First-principles data

the ordered In₀.₆Ga₀.₄P₀.₈As₀.₂(112̄0) surface (R3m) (t_film = 4.1 Å) was studied in PBE, where its ionization energy equals 5.44 eV.
A (001) slab of ZrSiO₄ (approximately 13 Å thick) was studied in PBE, where its ionization energy equals 7.55 eV.
the Li₂O(1 1 1) surface (Fm3̄m) (t_film = 7.9 Å) was studied in LDA, where its ionization energy equals 4.42 eV.
Within PBEsol+D3(BJ), the Na₆PbO₅(1 0 0) surface (I4mm) (t_film = 11.7 Å) is found to have an ionization energy of 3.67 eV.
Within LDA, the Li₂HfO₃(1 0 0) surface (C2/m) (t_film = 9.3 Å) is found to have an ionization energy of 6.29 eV.
the alpha-SnS(1 1 0) surface (t_film = 3.8 Å) was studied in LDA, where its ionization energy equals 5.48 eV. Experimentally, SnS (Pnma) has an ionisation energy of 4.71 eV (single crystal, 300 K, XPS).
Within RPBE, the Mg₅ZnO₆(1 0 0) surface (C2/m) (t_film = 12.7 Å) is found to have an ionization energy of 4.73 eV.
Within PBEsol, the HfNF(1 0 0) surface (Pmn2₁) (t_film = 6.6 Å) is found to have an ionization energy of 4.93 eV.
Within HSE06@PBE, a sheet of InGaSe2 (R3m) (1 layer) (remark: doubtful) is found to have an ionization energy of 6.30 eV.
The (110) surface of rock-salt LiCl (Fm-3m) (12.6 Å film) was studied in LDA, where its ionization energy equals 6.76 eV.
the ordered SnSe₀.₅Te₀.₅(112̄0) surface (R3̄m) (t_film = 4.3 Å) was studied in PBE, where its ionization energy equals 4.73 eV.
Within LDA, a 2D sheet of ordered PtSe₁.₅Te₀.₅ (P3m1) (number of layers: 1) (remark: doubtful) is found to have an ionization energy of 5.21 eV.
A 2D sheet of Sb₂SSeTe (R3m) (N = 2 layers) was studied in PBE+D3 (remark: doubtful), where its ionization energy equals 5.97 eV.
A 2D sheet of GeBiSbTe₄ (R3m) (number of layers: 1) was studied in vdW-DF-cx (remark: doubtful), where its ionization energy equals 5.31 eV.
Within r²SCAN+D4, the wurtzite GaN(101̄0) surface (P6₃mc) (t_film = 5.5 Å) is found to have an ionization energy of 5.94 eV. As measured, GaN (P63mc) has an ionisation energy of 7.5 eV (p-type; sum of electron affinity and band gap).
Within LDA, a 2D sheet of tetragonal BiOCl (number of layers: 1) is found to have an ionization energy of 7.68 eV.
Within PBE0@PBE, a 2D sheet of ordered W₀.₅Mo₀.₅SeTe (Pm) (number of layers: 1) is found to have an ionization energy of 5.39 eV.
Within LDA, the Ba₂PCl(112̄0) surface (R3̄m) (t_film = 4.6 Å) is found to have an ionization energy of 3.14 eV.
Within LDA, the (110) surface of rock-salt CsF (Fm-3m) (6.3 Å film) is found to have an ionization energy of 5.32 eV.
Within HSE06@PBE, the (010) surface of HfZrO4 (P21/c) (7.3 Å film) is found to have an ionization energy of 8.69 eV.
Within PBEsol, the diamond-cubic Ge(1 1 1) surface (9.8 Å thick hydrogen-passivated film) is found to have an ionization energy of 4.47 eV.
Within PBEsol, the beta-InGaO₃(0 0 1) surface (t_film = 17.7 Å) is found to have an ionization energy of 6.52 eV.
the alpha-cristobalite GeO₂(0 0 1) surface (t_film = 7.2 Å) was studied in PBE+D3(BJ), where its ionization energy equals 7.87 eV.
Within rev-vdW-DF2, a 2D sheet of HfZrTiSe₆ (R3) (number of layers: 1) is found to have an ionization energy of 5.49 eV.